Computed values

Within BEEF-vdW, the (010) surface of NiAgSe3 in C2/m (17.3 Å film) is found to have a work function Φ of 5.33 eV.

Within vdW-DF-cx, InBiS in C2/m, #12 is found to have a calculated direct gap Eg,dir of 0.608 eV.

Within r2SCAN, the point defect Ti_{Ga} in MnGaGe in P4/nmm, #129 (1 in 8) (remark: doubtful) is found to have an a of 4.056 angstrom, a cell length c of 5.855 angstrom, a mean dopant–neighbour distance over the 9 closest atoms of 2.708 angstrom and a change in average atomic volume of 0.728 %.

Within LDA, Au substituting for Co in CsCl-type CoSi in Pm-3m (12.5% Au) is found to have a DOS within ~0.4 eV of EF of 0.839 states/eV per atom, a net spin magnetisation per cell of 0.001 μB and a maximum site-projected spin moment of 0.000 μB.